First-principles data

AgCuIn2Te2Se2 (C2)
functional: HSE06 with spin–orbit coupling
relaxation-time-normalized electrical conductivity of the undoped crystal along its most conductive axis at 600 K: 0.0053 ×10¹⁸ per Ω m s
relaxation-time-normalized electrical conductivity of the undoped crystal along its most conductive axis at 900 K: 0.081 ×10¹⁸ per Ω m s
undoped electrical conductivity over relaxation time along the second principal axis at 600 K: 0.0046 ×10¹⁸ per Ω m s
undoped electrical conductivity over relaxation time along the second principal axis at 900 K: 0.073 ×10¹⁸ per Ω m s
σ/τ (no doping, third principal direction, T = 600 K): 0.0045 ×10¹⁸ per Ω m s
σ/τ (no doping, third principal direction, T = 900 K): 0.072 ×10¹⁸ per Ω m s

CaIn2P2 (R-3m)
functional: r2SCAN with spin–orbit coupling
remark: The undoped crystal's own electrons and holes change the coefficient by 10 μV/K or more up to 10¹⁸ per cm³ at 900 K, and the second set's often at heavier doping and lower temperature too. Those values hang on the gap, and on giving electrons and holes the same relaxation time. r2SCAN usually makes a gap too narrow. HSE06 gives these bands a gap of 1.13 eV
σa/τ (undoped, 600 K): 0.00086 ×10¹⁸ per Ω m s
σa/τ (undoped, 900 K): 0.026 ×10¹⁸ per Ω m s
intrinsic electrical conductivity in the c direction divided by the relaxation time at 600 K: 0.0031 ×10¹⁸ per Ω m s
intrinsic electrical conductivity in the c direction divided by the relaxation time at 900 K: 0.083 ×10¹⁸ per Ω m s

SrMgBiF (P4/nmm)
functional: r2SCAN with spin–orbit coupling
remark: The undoped crystal's own electrons and holes change the coefficient by 10 μV/K or more up to 10¹⁸ per cm³ at 900 K, and the second set's often at heavier doping and lower temperature too. Those values hang on the gap, and on giving electrons and holes the same relaxation time. r2SCAN usually makes a gap too narrow. HSE06 gives these bands a gap of 0.78 eV
relaxation-time-normalized electrical conductivity of the undoped crystal at 600 K: 0.0033 ×10¹⁸ per Ω m s
relaxation-time-normalized electrical conductivity of the undoped crystal at 900 K: 0.069 ×10¹⁸ per Ω m s

Sr5Sb3F (I4/mcm)
functional: r2SCAN with spin–orbit coupling
remark: The undoped crystal's own electrons and holes change the coefficient by 10 μV/K or more up to 10¹⁸ per cm³ at 900 K, and the second set's often at heavier doping and lower temperature too. Those values hang on the gap, and on giving electrons and holes the same relaxation time. r2SCAN usually makes a gap too narrow. HSE06 gives these bands a gap of 0.99 eV
relaxation-time-normalized electrical conductivity of the undoped crystal at 600 K: 0.0018 ×10¹⁸ per Ω m s
relaxation-time-normalized electrical conductivity of the undoped crystal at 900 K: 0.047 ×10¹⁸ per Ω m s